Compound  System  Method  Remark  Eb = [n E_adatom/slab − E_cluster/slab − (n − 1) E_slab]/n [eV]  Reaction energy for cluster(N) → cluster(N−1) + isolated adatom, all adsorbed [eV]  per-atom energy with the bulk metal as zero [eV]  Cluster binding energy per atom with respect to atoms in vacuum (> 0 if bound) [eV]  E_4 + E_2 − EN (adsorbed clusters, N the total number of atoms) [eV]  E_3 + E_3 − EN (adsorbed clusters, N the total number of atoms) [eV]
6-atom Rh cluster on α-cristobalite SiO₂(101) with 4.9 Cl per 100 Å²  best structure from the search, no reaction with the substrate  PBEsol  the same calculation in r2SCAN+rVV10 missed its lab check; may include a change of the surface itself; an atom lies within the surface; rests on an intact structure that is metastable against reacting with the surface  1.75  2.49  2.66  4.01  4.24  6.20